- aluminum zirconium selenide (AlZrSe₃) (space group P2₁/c): r2SCAN volume 26.7 Å³ per atom
- intermetallic Fe₂IrPt (space group P4/mmm): PBE density 15.21 g/cm³, cohesive energy 5.85 eV/atom, states at Fermi level 0.60 per eV per atom
- titanium aluminum silicide (Ti₆AlSi) (space group P6̄m2): r2SCAN density 4.44 g/cm³, energy above competing phases 34 meV/atom, cohesive energy 4.93 eV/atom, states at Fermi level 0.61 per eV per atom
- AlOCl (space group Pmmn), orbitals: Al Cl O: r2SCAN+D4 share of O p at the top of a free layer's filled states 0.0 %, share of Al s at the bottom of a free layer's empty states 55 %, share of Al p at the bottom of a free layer's empty states 2 %, share of Cl s at the bottom of a free layer's empty states 9 %, share of Cl p at the bottom of a free layer's empty states 10 %, share of O s at the bottom of a free layer's empty states 13 %